Si(111)-H surface with 6.9 nm⁻² of additional adsorbed H on top of one H per top Si atom, removal of one surface atom as SiH4(g), 1.15 nm^2 surface supercell by RPBE//r²SCAN+rVV10 (remark: not checked against measurements; a rebuilt layer, which a real surface needn't reach; an upper bound) -> removal energy (at the easiest site found, with any ligands taken from the surface) 0.45 eV